Calculated properties

Task: estimate the DFT-LDA result for HfMo5 (space group Cmmm) (on the lattice of VMo5).
Answer: electronic DOS in a window of about ±0.2 eV centered on the Fermi energy 0.460 states/eV per atom

Task: estimate the SCAN result for ZrMnGe (space group I4/mmm) (uniaxial strain ∥ [001]: +2.25%, transverse dimensions constant) (remark: doubtful).
Answer: E_strain 6.362 meV atom⁻¹ and longitudinal stress in uniaxial tension (+) or compression (−) 5.200 GPa